Computed values

r2SCAN predicts that LaIrSn (space group P-62m) has a spectral bandwidth of optical hyperbolicity of 0.00 eV, a C* value in CIELAB colour space of 4, a CIE L* of 75, an a* of 3, a color coordinate b* of -3 and a plasma energy (minimum over polarisation directions) of 2.62 eV.